Simulation summary

formula  space group  system  functional  result
Hf2TaNbC4  I4/mmm  neutral N interstitial, 32-atom cell  LAK  density of states N(E) averaged over approximately E$_F$ ± 0.4 eV 0.251 states/eV per atom
ordered AgAlSe$_{1.5}$Te$_{0.5}$  C2  -  PET-OMat-S (machine-learned potential)  E$_f$ -0.6 eV/atom
MgYAu$_2$Zn$_2$ intermetallic  P$\bar{3}$m1  (11$\bar{2}$0) surface plane, 6.7 Å thick layer  r2SCAN  density of states N(E) averaged over approximately E$_F$ ± 0.2 eV 0.616 states/eV per atom
PtPdNi$_2$ intermetallic  R$\bar{3}$m  (11$\bar{2}$0) surface plane, 4.0 Å thick layer  EAM (force field)  surface energy γ 2.0 J/m2